Simulation summary

Crystal  System  Theory  Remark  Result
the reaction Ti(CH3CH(CH2)CH3)CpCl2* → TiCpCl2* + CH3CH(CH2)CH3* on Al-terminated γ-TiAl(110)  -  harmonic transition-state theory on rev-vdW-DF2  this method missed its lab check on barriers; a lower path, on which other bonds change too, may exist  log10(k_f/s⁻¹) at 200 °C 5.0; log10(k_f/s⁻¹) at 300 °C 6.5; log10(k_f/s⁻¹) at 400 °C 7.6; log10(k_rev/s⁻¹) at 300 °C, per site at unit coverages 0.4
the aqueous cleavage of the Si-O bond of Si(OH)2F-OSiH3 (a cluster model of SiO2) by OH⁻  4 further explicit waters, etchant at 1 mol/L, associative path  r2SCAN-D4/SMD//B3LYP-D4  this method missed its lab check  effective activation Gibbs energy at 25 °C (maximum rise above the lowest preceding minimum, reactants included) 58.5 kJ/mol; log10 of the Eyring rate constant per bond (s⁻¹) at 25 °C and 1 M etchant 2.5